First-principles data

monoclinic Fr4Pa3Si4O17 in #12
functional: DFT (r2SCAN)
n(Pa 6d) per atom summed over filled states: 1.6
centroid of the occupied Pa 6d PDOS (EF = 0): -6.43 eV
n(Pa 5f) per atom summed over filled states: 1.5
centroid of the occupied Pa 5f PDOS (EF = 0): -4.27 eV
n(Si 3p) per atom summed over filled states: 0.9
centroid of the occupied Si 3p PDOS (EF = 0): -7.51 eV